## gas-phase dissociation HfMe(NMe2) → HfMe + NMe2
B2GP-PLYP-D3(BJ)//ωB97X-D3(BJ) results
remark: not checked against measurements; the spin-orbit correction may lower a closed shell slightly too much
bond dissociation energy at 0 K: 4.12 eV

## O-site vacancy in 1:5 In:Ga amorphous oxide (cation atomic ratio), realization no. 3 of the 180-atom cell
r2SCAN results
remark: a learned potential made the glass; not checked against measurements
average energy across every O site after local relaxation only, relative to the most stable form found, +2 charge state: 1.89 eV
energy standard deviation over every O site, q = +2, local relaxation only: 0.73 eV

## amorphous GaZnO_x (Ga/Zn = 2/1), Ga atom (neighbours O at 1.83, 1.86 and 1.87 Å; nearest metal Zn at 2.77 Å; 1.63 Å from the defect) with the most spin in its sphere at an O vacancy (charge +1; the missing O was bonded to 3 Ga; nearest metals Ga at 1.6 Å, Ga at 1.9 Å, Ga at 2.2 Å, Zn at 3.4 Å and Ga at 3.5 Å)
HSE06 on r²SCAN geometries results
remark: not checked against measurements; a learned potential made the glass; this method's Ga and In couplings were 30 to 70% too small in two measured radicals; the isotropic part lacks core polarization; this form is never the stable one in HSE06
⁶⁹Ga isotropic hyperfine coupling constant: 1304 MHz
gallium-69 principal hyperfine value of least magnitude: 1240 MHz
principal ⁶⁹Ga HFCC (middle in magnitude): 1243 MHz
⁶⁹Ga hyperfine coupling A_zz (largest-magnitude principal value): 1428 MHz

## amorphous Si₃N₄ film surface with NH₂ and NH site densities of 4.3 and 4.3 nm⁻², respectively, reaction MoF6 → MoF5* + F* at a full inhibitor layer of acetic acid (bound by AcOH + NH2* → C2H3O2* + NH3; 4.3 per nm²), less one molecule per cell,, supercell area 1.16 nm², p_gas = 10 Pa
transition-state theory on HSE06-D3(BJ)//r²SCAN+rVV10 results
remark: not checked against measurements; its edge-sharing tetrahedra may be unusually reactive; one patch of a glass that a learned potential made; the product can fall back, so it assumes a further step that takes 1 s; the slab has a lower form; with estimated vibrations
log10(net TOF / s⁻¹) at 250 °C, without competing reactions: -2.7
log10(net TOF / s⁻¹) at 400 °C, without competing reactions: -5.2
log10(net TOF / s⁻¹) at 550 °C, without competing reactions: -6.7